Calculated properties

According to the RPA on two polymorphs (on r²SCAN's orbitals), VIr3 in Pm-3m has an energy above the other polymorph in the random phase approximation of 17 meV/atom.